Crystal  Case  Theory  Remark  Result
surface reaction Al(C2H5)3_ads → Al(C2H5)2_ads + C2H5_ads at the Al/Co-terminated (110) surface of CoAl  -  r²SCAN+rVV10//rev-vdW-DF2  the same calculation in rev-vdW-DF2 missed its lab check; no saddle, as the path falls straight to the products; the slab's lower magnetic state isn't used; the top lies below the separated reactants or products  peak energy of the proposed reaction pathway with respect to the adsorbed reactant -0.11 eV
reaction Hf(cyclo[CCHCHCHCH])(N(CH3)2)3* → Hf(N(CH3)2)3* + cyclo[CCHCHCHCH]* on Hf/N-terminated HfN(100)  -  rev-vdW-DF2  this method missed its lab check; an adsorbate's ring lies on the surface, and has nearly left its metal; no saddle was found on the path; the top lies below the separated reactants or products  peak energy of the proposed reaction pathway with respect to the adsorbed reactant 0.67 eV
surface reaction RhF6_ads → RhF5_ads + F_ads on Rh(111) with 9.9 × 10¹⁴ cm⁻² of preadsorbed O  supercell area of 1.01 nm²  optB88-vdW//rev-vdW-DF2  the same calculation in rev-vdW-DF2 missed its lab check on clean surfaces' barriers; the layer rearranges into a higher form than its reference, and a lower one may exist; the barrier may be too high, as the path starts above the reactants' lowest state; the search may have missed a lower arrangement of the layer; no saddle was found on the path  peak energy of the proposed reaction pathway with respect to the adsorbed reactant 1.38 eV
reaction Ru(C2H5)Cp(CO)2* → Ru(C2H5)(CO)2* + (Cp)* on Ru(0001) precovered with 1.3 (Cp) per nm²  supercell area of 1.59 nm²  optB88-vdW//rev-vdW-DF2  the same calculation in rev-vdW-DF2 missed its lab check on clean surfaces' barriers; no saddle, and the path may rise further  peak energy of the proposed reaction pathway with respect to the adsorbed reactant 0.28 eV; maximum energy along the proposed reaction path, relative to the gas-phase reactant -2.42 eV
transfer of one acetylacetonate ligand from adsorbed Co(acac)3 to the Co(0001) surface to leave adsorbed Co(acac)2  acac: acetylacetonate  RPBE//rev-vdW-DF2  close to its periodic image, so may depend on the cell's size; it probably has a faster way to split; no saddle, and the path may rise further; the reactant is unbound in this method, so this means little  peak energy of the proposed reaction pathway with respect to the adsorbed reactant 0.15 eV